H-covered GaN(0001)-2×2 with N adatoms, neutral Mg atom on Ga's site, 1.05 nm² cell by HSE06-D3(BJ)//r²SCAN+rVV10 (remark: r2SCAN+rVV10 missed its lab check; includes a rearrangement of the surface; other bonds change too; the polar slab has an unscreened field) -> segregation energy from the fifth atomic layer to the top atomic layer (a covered site) (negative if favourable) -0.91 eV